* As2O5Te [C2/c], Ge on As's site: the study of a defect (r²SCAN+rVV10, against HSE06's band edges) defect's formation energy in mid-gap, under the growth that favours it 1.41 eV
* Zn₁₄AuInS₁₆ [#121]: r²SCANh calculated band gap 2.29 eV
* cubic hafnium pyrovanadate [#205]: HSE06 formation energy -2.82 eV per atom
* BeGaSiN₃ [#4]: HSE06 volume 9.2 Å³ per atom
* Fe₂NiSi₃ [#19]: r2SCAN bulk modulus 190 GPa
* Ba₃MgCdSb₂Te₂ [#160]: r²SCAN+rVV10 density 5.24 g/cm³, energy above competing phases 6 meV/atom, cohesive energy 3.66 eV/atom
* Be13C5N2 [I-4m2]: r2SCAN density 2.51 g/cm³, energy above competing phases 52 meV/atom, cohesive energy 5.31 eV/atom
* Nb₄C₃(22-1) [#15]: r²SCAN+rVV10 surface energy 2.93 J/m²